[r2SCAN+U] Cs2 Fe2 O9 P2 [No. 2]: number of electrons in occupied 2p states per O atom = 5.1, normalized first moment of the occupied O 2p projected density of states about the VBM = -2.58 eV